First-principles data

Compound  System  Theory  Remark  O 1s XPS binding energy shift (initial-state approximation) referenced to the mean of all O sites in the defect-free film [eV]  Initial-state ΔBE(O 1s) vs. the same atom without the defect [eV]
low-density amorphous structure of InGaZnO4 at 5.53 grams per cubic centimetre  O atom (bonded to 1 In and 3 Zn; 2.82 Å from the defect) at an O vacancy holding one H (charge -1; as H on metal; the missing O was bonded to 1 In, 1 Ga and 2 Zn; nearest metals Zn at 1.9 Å, Ga at 1.9 Å, In at 2.3 Å, Zn at 2.4 Å and Ga at 3.5 Å)  r2SCAN  not checked against measurements; a learned potential made the glass; it may ionize in a larger cell; metals trap two of the electrons, and in HSE06 such forms are almost never as stable as charge +1; without the cell's charged background, about 0.2 eV higher per unit of positive charge; with the core hole its sign may differ  0.14  -0.22